Computed values

## tetragonal W<sub>7</sub>Ru (space group P-4m2)
GFN1-xTB (tight binding) results
lowest zone-centre optic mode frequency (negative when imaginary): -53.20 1/cm

## GaS, 2D form
PBE results
lowest zone-centre optic mode frequency (negative when imaginary): 69.11 1/cm

## tetragonal ordered AlAs<sub>0.5</sub>P<sub>0.5</sub> (space group P-4m2), +1.5% uniaxial strain along [001]
PBE+D3(BJ) results
lowest zone-centre optic mode frequency (negative when imaginary): 115.6 1/cm
average high-frequency dielectric constant: 8.713

## orthorhombic ordered W<sub>0.25</sub>Mo<sub>0.75</sub> (space group Cmmm), -4.5% uniaxial strain along [010], other dimensions held
PBEsol results
lowest zone-centre optic mode frequency (negative when imaginary): 102.5 1/cm

## rhombohedral RuCo<sub>2</sub>Ni<sub>2</sub>Si<sub>10</sub> (space group R3m)
PET-OMat-S (machine-learned potential) results
lowest zone-centre optic mode frequency (negative when imaginary): 58.45 1/cm

## tetragonal ordered PbSe<sub>0.5</sub>Te<sub>0.5</sub> (space group P4/mmm)
r2SCAN results
lowest zone-centre optic mode frequency (negative when imaginary): -49.17 1/cm

## rhombohedral Hg<sub>2</sub>Zn<sub>5</sub>S<sub>6</sub>Te (space group R3m)
Stillinger-Weber (force field) results
lowest zone-centre optic mode frequency (negative when imaginary): 28.51 1/cm

## orthorhombic ZnIn<sub>2</sub>S<sub>2</sub>Se<sub>2</sub> (space group Cmm2)
SevenNet-0+D3(BJ) (machine-learned potential) results
lowest zone-centre optic mode frequency (negative when imaginary): 53.38 1/cm

## rhombohedral Cd<sub>2</sub>AsCl (space group R3m)
LDA results
lowest zone-centre optic mode frequency (negative when imaginary): 27.18 1/cm

## rhombohedral ScAsSe<sub>2</sub>Te (space group R3m), on the lattice of ScSbSe2Te
r2SCAN+rVV10 results
lowest zone-centre optic mode frequency (negative when imaginary): -31.33 1/cm

## SiC (space group Amm2)
Tersoff (force field) results
lowest zone-centre optic mode frequency (negative when imaginary): 275.5 1/cm

## tetragonal Cs<sub>2</sub>Ge<sub>2</sub>Cl<sub>3</sub>Br<sub>3</sub> (space group P4mm)
PET-OMat-S (machine-learned potential) results
lowest zone-centre optic mode frequency (negative when imaginary): -158.6 1/cm